amorphous In64Hf19Si17 oxide | r2SCAN+rVV10 (remark: a learned potential made the glass) | mean Z*_Hf 4.87 e | mean Z*_In 3.26 e | mean Z*_O -2.14 e | mean Z*_Si 3.33 e
amorphous La2Hf2O7, interstitial Na, mean over sites, Fermi level at the valence band's top, against bcc Na | r2SCAN meta-GGA (remark: the same calculation in HSE06 failed its lab check; a learned potential made the glass) | ΔH_f of the defect, charge state +1 -3.01 eV | ΔH_f of the defect, charge state 0 0.71 eV
a-HfSiGeOx (Hf:Si:Ge = 75:13:12) | r2SCAN+rVV10 (remark: a learned potential made the glass) | mean Z*_Ge 3.65 e | mean Z*_Hf 4.89 e | mean Z*_O -2.29 e | mean Z*_Si 3.58 e
amorphous Ta55Al25La13Si7 oxide | r2SCAN+rVV10 (remark: a learned potential made the glass) | volumetric mass density 6.42 g/cm^3
a-Ge0.48S0.37Se0.15 | r2SCAN+rVV10 (remark: a learned potential made the glass) | harmonic c_V at 500 K 0.413 J/(g K) | harmonic c_V at 600 K 0.417 J/(g K)
a-Si0.62Al0.2K0.13Zr0.05Ox | r2SCAN with HSE06's shift (remark: a learned potential made the glass) | calculated optical band gap (Tauc) 5.952 eV | refractive index at 633 nm 1.509
a-Hf0.49Si0.26La0.25Ox | r2SCAN+rVV10 (remark: a learned potential made the glass; this method failed its lab check; its conductivities tend to be low) | k_AF (T = 300 K) 0.669 W/m-K | thermal diffusivity (300 K) 0.298 mm²/s
amorphous In57Ga43 oxide | r2SCAN+rVV10 (remark: a learned potential made the glass; this method failed its lab check; its conductivities tend to be low) | k_AF (T = 300 K) 0.800 W/m-K | thermal diffusivity (300 K) 0.319 mm²/s
amorphous Nb69Ta18Ti13 oxide | r2SCAN meta-GGA (remark: a learned potential made the glass) | ε_s 22.971
Fe0.55B0.2Co0.2Y0.05 metallic glass | r2SCAN meta-GGA (remark: a learned potential made the glass) | volumetric mass density 7.25 g/cm^3
amorphous silicon-carbon-hydrogen (75 at.% Si, 5 at.% C and 20 at.% H, ρ = 2.280 g/cm³) | r2SCAN+rVV10 (remark: a learned potential made the glass; the alloy has partly unmixed; this method failed its lab check; its conductivities tend to be low) | k_AF (T = 300 K) 0.631 W/m-K | thermal diffusivity (300 K) 0.351 mm²/s
a-Ta0.53La0.21Si0.18Ti0.08Ox | r2SCAN+rVV10 (remark: a learned potential made the glass) | electronic dielectric constant 3.94 | ε(0) 18.8
a-Se0.47S0.22Ge0.19Te0.12 | r2SCAN with HSE06's shift (remark: a learned potential made the glass; this method failed a lab check: Tauc gap, between like materials) | calculated optical band gap (Tauc) 1.547 eV
amorphous tantalum-oxygen (28.6 at.% Ta and 71.4 at.% O), Fe_i | HSE06 hybrid DFT (remark: this method failed its lab check; a learned potential made the glass; the carrier often lies away from the defect) | site-to-site standard deviation of the ε(+4/+3) transition level relative to the valence band maximum 0.26 eV
amorphous ZrO2, Mg on Zr's site, mean over sites, Fermi level at the valence band's top, against hcp Mg and ω-Zr | r2SCAN meta-GGA (remark: the same calculation in HSE06 failed its lab check; a learned potential made the glass) | ΔH_f of the defect, charge state 0 6.31 eV | ΔH_f of the defect, charge state -1 7.25 eV | ΔH_f of the defect, charge state -2 7.68 eV
amorphous Ti61Hf39 oxide | r2SCAN+rVV10 (remark: a learned potential made the glass; this method failed its lab check; its conductivities tend to be low) | vibrational thermal conductivity at 100 K in the Allen–Feldman model 0.419 W/m-K | vibrational thermal conductivity at 150 K in the Allen–Feldman model 0.619 W/m-K | vibrational thermal conductivity at 200 K in the Allen–Feldman model 0.772 W/m-K | vibrational thermal conductivity at 250 K in the Allen–Feldman model 0.885 W/m-K | vibrational thermal conductivity at 400 K in the Allen–Feldman model 1.07 W/m-K | vibrational thermal conductivity at 500 K in the Allen–Feldman model 1.13 W/m-K